Simulation summary

Calculations on RuNiSi4 (R-3m, rhombohedral) with r2SCAN meta-GGA yield a formation energy of -0.3 eV per atom.